Calculations on the reaction BH3* + F* → BH2* + HF* on Ir(111) precovered with 7.8 F per nm² (1.03 nm² cell) with harmonic transition-state theory on rev-vdW-DF2 (remark: this method missed its lab check on clean surfaces' barriers; may be too fast, as any rise to the separated fragments isn't counted) yield a log10 k$_{fwd}$ (s⁻¹ per site, unit coverages) at 200 °C of 7.7, a log10 k$_{fwd}$ (s⁻¹ per site, unit coverages) at 300 °C of 8.7 and a log10 k$_{fwd}$ (s⁻¹ per site, unit coverages) at 400 °C of 9.3.
With HISS, we obtain for an O dangling bond (backed by two Al) with F in place of the O near the interface of amorphous Al2O3 on monolayer MoS2 (2.0 Å into the amorphous Al2O3 from interface 2) (remark: one site in one model; not checked against measurements) a passivation reaction energy (negative if exothermic) exchanging atoms with F2 molecules and O2 molecules (Fermi level at mid-gap of monolayer MoS2) of -3.07 eV.
Calculations on the band of the Ge-H stretch of GeH bonded to Ge and two Si (one mode per cell) at the reacting site after the step SnH4(g) → SnH3* + H* (at the two atoms of one dimer (bare Ge and bare Ge)) on Si(001)-(2×1):H surface (termination intact outside the sites involved) (2.4 nm² cell) with r2SCAN+rVV10 (remark: the product may have lower forms) yield a harmonic vibrational wavenumber ν̃ of 2068 1/cm, a Morse-corrected vibrational frequency of 1987 1/cm and a harmonic frequency ω of the deuterated analog (D for H) of 1472 1/cm.
With rev-vdW-DF2, we obtain for Hf$_{2}$Zn (space group I4/mmm) (remark: not checked against measurements) a Gibbs formation energy at 200 °C, harmonic phonons of -0.167 eV per atom, a Gibbs formation energy at 300 °C, harmonic phonons of -0.165 eV per atom and a Gibbs formation energy at 400 °C, harmonic phonons of -0.163 eV per atom.
Calculations on TiO$_{2}$ (rutile phase, 16-f.u. supercell, 1 Ti replaced with Te) (stress-free, space group Fmm2, the ideal rutile cell's axes a ≤ b, single domain at 0 K and fixed strain) with r2SCAN+rVV10 with PBEsol's Born charges and ε∞ (remark: this method missed its lab check; a very soft mode makes the permittivity uncertain along one axis; functionals disagree on how polar it is; the cell is polar, so this may be a frozen ferroelectric's response; its symmetry isn't settled; undoped rutile TiO2 comes out much too soft) yield a smallest principal component of the static permittivity tensor of 190, a median eigenvalue of the static permittivity tensor ε$_{s}$ of 1370 and a lower bound on the highest principal static permittivity of 690.
Calculations on the elementary step H* + Ta(CH$_{3}$CH(CH$_{2}$)CH$_{3}$)Br$_{4}$* → CH$_{3}$CH(CH$_{3}$)CH$_{3}$* + TaBr$_{4}$* on Al$_{3}$Ta(110) (Al termination) with harmonic transition-state theory on RPBE//rev-vdW-DF2 yield a log10 k$_{fwd}$ (s⁻¹ per site, unit coverages) at 200 °C of 7.3, a log10 k$_{fwd}$ (s⁻¹ per site, unit coverages) at 300 °C of 8.4, a log10 k$_{fwd}$ (s⁻¹ per site, unit coverages) at 400 °C of 9.2 and a log₁₀(k_−1/s⁻¹), reverse step, per site with θ = 1 for each reacting adsorbate, T = 300 °C of -9.0.
With HSE06 on r2SCAN geometries, we obtain for an In atom (bonded to 6 O; 2.81 Å from the defect) at interstitial H (charge -1; as a hydroxyl; nearest metals In at 2.3 Å, In at 2.7 Å, Zn at 2.8 Å, In at 2.8 Å and Zn at 3.0 Å) in non-crystalline In-Zn oxide of metal composition In:Zn = 1:1 (remark: such values missed their lab check, which had only other elements; a learned potential made the glass; it may ionize in a larger cell; metals trap two of the electrons, and in HSE06 such forms are almost never as stable as charge +1; includes a lasting rearrangement of the glass) an indium-115 quadrupolar coupling C_Q of 204 MHz.
With rev-vdW-DF2//r2SCAN+rVV10, we obtain for the reaction O-H* + hexyne → O-(hexyne·H)* (hexyne = 3-hexyne) on a-MoO$_{3}$ with 4.1 OH/nm² (Mo native oxide model) (1.46 nm² cell) (remark: not checked against measurements; a structure isn't fully relaxed; one patch of a glass that a learned potential made) an energy of the adsorbed products relative to the separated reactants, with surface annealing of -1.68 eV.
With transition-state theory on rev-vdW-DF2//r2SCAN+rVV10, we obtain for the reaction O-H* + MoCl5 → O-MoCl4* + HCl at a full inhibitor layer of trimethoxy(propyl)silane (bound by Si(nPr)(OMe)3 + H* → SiC5H13O2* + CH4O; 1.8 per nm²) on TiN(111) covered by a complete O layer continuing the N sublattice, with H on one third of the O atoms (1.62 nm² cell, gas at 10 Pa) (remark: not checked against measurements; each molecule is taken to wait as the bound ion; with estimated vibrations) an E$_{a}$ for desorption of the gaseous product (Arrhenius, 400 °C) of 0.25 eV and a log10[k$_{des}$(product) (s⁻¹)] at 400 °C of 12.7.
With PBE0-D3(BJ)/SMD//B3LYP-D4, we obtain for the aqueous-phase reaction of SiH$_{3}$–OSiH$_{3}$ (HSQ cluster model) with HF plus H$_{3}$O⁺ that breaks the Si–O bond (3 further explicit waters, etchant at 1 mol/L, its parts already together, associative path) (remark: this method missed its lab check) a ΔG$_{RC}$ relative to isolated reactants (T = 25 °C) of 35.7 kJ/mol, a relative free energy ΔG of the adduct IM1 at 25 °C (separated reactants taken as zero) of 55.3 kJ/mol, a ΔG(IM2) relative to isolated reactants (adduct, T = 25 °C) of 30.1 kJ/mol and a Gibbs free energy change from the separated reactants to the product complex at 25 °C of 21.8 kJ/mol.
Calculations on Al$_{3}$Hf$_{4}$ (space group P6/mmm) with r2SCAN + Boltzmann transport with electron-phonon scattering (remark: this method missed its lab check on Hall coefficients for a constant mean free path; so anisotropic that a polycrystal's value can lie far from the mean) yield an ordinary R$_{H}$ (B ∥ a, B → 0, 295 K) of 3.08 ×10⁻¹⁰ m³/C, a normal Hall coefficient at 295 K in a weak magnetic field parallel to c (negative for n-type conduction) of -12.9 ×10⁻¹⁰ m³/C, an ordinary ⟨R$_{H}$⟩ (295 K, B → 0, orientation average) of -2.24 ×10⁻¹⁰ m³/C and a phonon-limited Hall mobility at 295 K from direction-averaged transport coefficients of 11 cm²/(V s).
Calculations on Ge on Ga's site at the coherent twin boundary on (111) in GaAs (space group F-43m) (a rotation twin, charge +1) with r2SCAN (VASP) yield a net atomic charge of Ge from Bader analysis, site nearest the fault plane of 0.5 e, a distance from Ge on the site closest to the fault plane to its nearest As neighbor of 2.463 Å, a distance of the Ge atom from its nominal position when occupying the site nearest the fault plane of 0.00 Å, a Bader charge of Ge far from the fault of 0.5 e, a minimum Ge–As distance far from the fault plane of 2.461 Å and an off-site shift Δr(Ge) at a site remote from the fault of 0.01 Å.
With HSE06 on r2SCAN+rVV10 geometries, we obtain for antipolar Pbca-ZrO$_{2}$ with 12.5% of the host cations replaced by gallium and 3.12% of the oxygen sites left vacant to compensate (stress-free, one quasi-random Zr28Ga4O62 cell) (remark: not checked against measurements; the polar phase is strongly distorted) a ΔE relative to the polar Pca2_1 phase of 39.0 meV per formula unit.
With r2SCAN on r2SCAN+rVV10 geometries, we obtain for a surface Co atom (bonded to 2 H and 9 Co; 0.1 Å above the adsorbate-free surface's top heavy atom) beside reacted CoCp2 (split into C10H8Co (on Co) and 2 × H (on Co)) on clean (0001) surface of cobalt (coverage 1.19 per nm²) (remark: other products may be lower) a Bader charge on Co in the ground state of 0.12 e, a Q$_{Bader}$ of Co (final state, incl. core-hole charge) of 0.00 e, a local spin magnetic moment on Co in the ground state of 1.71 μ_B and a Co local spin moment in the core-ionized state of 0.37 μ_B.
Calculations on a single Co adatom on Cu(100) with transition-state theory on r2SCAN+rVV10 (remark: this method missed its lab check on barriers; the prefactor is assumed, and may be tenfold off) yield an exchange rate per path with a surface atom at 25 °C of 0.00061 s⁻¹, an exchange rate per path with a surface atom at 100 °C of 0.91 s⁻¹, an exchange rate per path with a surface atom at 250 °C of 3800 s⁻¹ and an exchange rate per path with a surface atom at 400 °C of 380000 s⁻¹.
With ωB97X-D3(BJ), we obtain for the transition state for C$_{6}$H$_{5}$NH$_{2}$ + cyclo[NHSiH$_{2}$NHSiH$_{2}$] → C$_{6}$H$_{5}$NHSiH$_{2}$NHSiH$_{2}$NH$_{2}$ in the gas phase (singlet path; second reactant: a molecular model of a silazane ring of two Si; surface modeled: silicon nitride) a r(Si–N) for the bond being formed of 1.90 Å and a Mayer bond order of the incipient Si···N bond of 0.70.